amorphous SiO2 with 4.1 OH per nm², (cyclopentadienyl)tris(dimethylamido)hafnium adsorbed on a full inhibitor layer of bis(dimethylamino)dimethylsilane (bound by SiMe2(NMe2)2 + H* → SiC4H12N* + C2H7N; 2.1 per nm²), 1.45 nm² cell
functional: transition-state theory on r2SCAN+rVV10
remark: not checked against measurements; one patch of a glass that a learned potential made; the slab has a lower form; with estimated vibrations
Arrhenius E_des for intact molecular desorption at 250 °C: 0.68 eV
lg(A/s⁻¹) for desorption of the undissociated molecule, T = 250 °C: 19.1
decadic logarithm of the molecular desorption rate constant in s⁻¹ at 150 °C: 11.0
decadic logarithm of the molecular desorption rate constant in s⁻¹ at 250 °C: 12.6